Calculated properties

Crystal & Symmetry & Method & Result \\
\hline
Y3AlC3 & Pmma & r²SCAN+rVV10 & largest principal value of the plasma frequency tensor 3.79 eV; mean plasma frequency ωp,∥ parallel to the layers 3.72 eV \\
SrGa2Se4 & Cccm & r2SCAN & cell volume per atom 27.2 Å³ per atom \\